Calculated properties

Zr4C3N (space group Pm-3m) was studied in GGA-PBEsol, where its density of states within about 0.2 eV of the Fermi level equals 0.205 states/eV per atom, its shear modulus (Hill average) equals 183.7 GPa, its Young's modulus (Hill average) equals 441.2 GPa, its elastic constant C11 equals 526.6 GPa, its elastic constant C12 equals 105.5 GPa and its elastic constant C44 equals 167.7 GPa.